First-principles data

r2SCAN run on wurtzite GaAs, biaxial ε∥ = -1.5%, (11-20) plane finished: computed direct gap Eg,dir = 0.934 eV [lab value: unstrained GaAs (F-43m): band gap 1.35 eV (direct)]